Calculated properties

Within HSE06+D3, CaSnTe₂ [P4/nmm, No. 129] is found to have a calculated energy band gap of 0.77 eV.

B3AsP2 [Cmc21] (start: r²SCAN) was studied in GW (G0W0 from r2SCAN), where its calculated energy band gap equals 1.86 eV.

Within HSE, Ca3Pr4C2Br10 [C2/m] (remark: 4f levels left out) is found to have a calculated energy band gap of 2.42 eV.

monticellite (CaMgSiO4) [Pnma] was studied in HSE, where its calculated energy band gap equals 6.53 eV.